Simulation summary

hybrid DFT (HSE06) run on regular Si-Si bond with added NH near the interface of nitrided SiO2 on Si(001), 1.2 Å from interface 1 on the Si side (remark: one site in one model; one charge is only metastable; a lower structure may be missing; this method missed its lab check) finished: energy of the 0/-1 charge transition level above the valence-band maximum of silicon = 3.57 eV, energy of the 0/-2 charge transition level above the valence-band maximum of silicon = 2.27 eV